Computed values

Compound	Symmetry	Case	Functional	Remark	Result
Co2Cu	P-3m1	(10-10)-oriented surface, film thickness 10.7 Å	PBE	-	magnetic moment per atom 1.11 Bohr magnetons per atom
TaW3	R-3m	(0001) surface, 3.7 Å film	PBE	-	mean nearest-neighbour distance 2.520 angstrom; vertical distance between the film's topmost and bottommost nuclei 2.491 angstrom; closest atom–atom distance 2.371 angstrom
TaWN2	Imm2	neutral W vacancy, 32-atom cell	PBE	-	mean density of states in a window of roughly ±0.4 eV centred on E_F 0.231 states/eV per atom
Sc2CSe	R3m	(11-20) surface, 11.4 Å film	r2SCAN	-	specific surface energy 0.18 J/m^2
ordered W0.5Mo0.5Te2	P-6m2	Fe on the Mo site (Fe_{Mo}), 1 of 4 replaced	rev-vdW-DF2	-	total spin moment m_s of the cell 2.002 μ_B; max. atomic spin moment m_s 2.003 μ_B
WC-type NbN	P-6m2	neutral O interstitial, 36-atom cell	PBEsol	-	mean density of states in a window of roughly ±0.4 eV centred on E_F 0.118 states/eV per atom
MoSTe	P3m1	two-dimensional crystal, 3L	LDA	doubtful	mean density of states in a window of roughly ±0.2 eV centred on E_F 0.110 states/eV per atom
Ni3Cu3Sn2	Pmm2	Zn on the Cu site (Zn_{Cu}) (site 2 of 2), 1 of 12 replaced	PBEsol	-	substitution energy E_sub 0.07 eV
δ-Al3Ni2	-	neutral Al vacancy (V_{Al}) (11-fold site), 30-atom cell, Ni-rich growth conditions	SCAN	doubtful: it includes the strain energy of another functional's geometry	formation enthalpy 2.33 eV
Ga2AlSb3	P3m1	-	r2SCAN	-	theoretical minimum vertical band gap 0.811 eV
sinoite (Si2N2O)	-	neutral Si vacancy (V_{Si}), supercell size: 30 atoms	PBEsol	-	total spin moment m_s of the cell 4 μ_B; max. atomic spin moment m_s 0.603 μ_B
ZrSSe	C2/m	P on the S site (P_{S}), 1 of 12 replaced	PBE+D3(BJ)	-	lattice parameter along the a axis 13.25 angstrom; lattice constant b 3.680 angstrom; cell length c 6.382 angstrom; average distance from the impurity site to the 3 nearest atoms 2.547 angstrom; ΔV_atom/V_atom -1.014 %
CoNiAl2	P21	-	r2SCAN	-	mean atomic volume 11.9 Å³/atom
V2MnFe	P4/mmm	-	MACE-MPA-0 (machine-learned potential)	-	G_H 95.22 GPa; Young's modulus (Voigt–Reuss–Hill average) 248.3 GPa; second-order elastic constant C11 345.7 GPa; second-order elastic constant C12 139.1 GPa; second-order elastic constant C13 143.3 GPa; second-order elastic constant C33 354.3 GPa
TaAs2	C2/m	P on the As site (P_{As}) (5-fold site), doped with 12.5% phosphorus	PBEsol	-	lattice parameter along the a axis 9.278 angstrom; lattice constant b 3.357 angstrom; cell length c 7.727 angstrom; average distance from the impurity site to the 5 nearest atoms 2.659 angstrom; ΔV_atom/V_atom -1.364 %
ordered Ge0.1Si0.9	Cm	P on the Si site (P_{Si}) (site 1 of 5), 1 of 27 replaced	PBEsol	-	lattice parameter along the a axis 6.691 angstrom; lattice constant b 19.16 angstrom; cell length c 3.860 angstrom; average distance from the impurity site to the 4 nearest atoms 2.335 angstrom; ΔV_atom/V_atom -0.915 %